DFT results

DFT (PBEsol) run on ScYN2 (Pmmn) (remark: without LO-TO splitting) finished: ω_max(Γ) = 576 1/cm
PET-OMAD-S (machine-learned potential) run on GaN (P42/mnm) finished: polycrystalline shear modulus in the Voigt-Reuss-Hill approximation = 83.32 GPa, Hill-averaged Young's modulus = 214.7 GPa, elastic modulus C11 = 248.7 GPa, elastic modulus C12 = 117.8 GPa, elastic modulus C13 = 113.7 GPa, elastic modulus C33 = 351.5 GPa [experiment: GaN (P63mc): Young's modulus = 323 GPa (single crystal, 298 K); GaN (hexagonal, P63mc): shear modulus = 121 GPa (Voigt average of measured single-crystal stiffnesses)]
DFT-LDA run on V3Co6ZnGa2 (Immm) finished: DOS within ~0.4 eV of E_F = 0.955 states/eV per atom, spin polarization around the Fermi energy = 26.23 %, max. atomic spin moment m_s = 0.743 μB
DFT (PBEsol) run on MgNi2Cu3 (P6/mmm) finished: bulk modulus = 139 GPa